cesium chromium sulfide CsCrS2 (R-3m, no. 166) by HSE06 → magnetic moment 0.75 μB per atom